formula	case	method	remark	result
bare bixbyite In2O3(111)	ligand transfer O* + NbCl5 → O-NbCl4* + Cl*, which hands Cl to a top In atom (originally bonded to 5 O), 1.78 nm² cell	rev-vdW-DF2//r²SCAN+rVV10	not checked against measurements; a halogen has also taken the site of a surface O	energy of reaction at the most stable site found, referenced to the separated reactants -2.94 eV
elementary step CoCl2* → CoCl* + Cl* on CoSi(100) (Co/Si termination, H precoverage 15.4 nm⁻²)	1.17 nm² cell	RPBE//rev-vdW-DF2	this method puts whole depositions too far uphill; the program warned about an electronic state	energy change of the surface reaction, each species adsorbed on its own 0.08 eV
decomposition of surface-bound HCOOH to surface-bound HCOO and H on Ir(111) with 3.9 coadsorbed CO per nm²	1.03 nm² cell	optB88-vdW//rev-vdW-DF2	not checked against measurements	energy change of the surface reaction, each species adsorbed on its own -0.43 eV
otherwise bare Ge(001)-(2×1) strained −3.0% in plane	reaction SiH3* → SiH2* + H* (decomposition of an adsorbed fragment; the group's H moves to a surface Ge atom that is three or more bonds from its site, and its Si atom bonds to a surface Ge atom that is two bonds from its site) at the two atoms of one dimer (Ge-SiH3 and Ge-H), 2.41 nm² cell	HSE06-D3(BJ)//r²SCAN+rVV10	not checked against measurements; a state with two lone dangling bonds may have a lower, spin-polarized form	energy of reaction 0.27 eV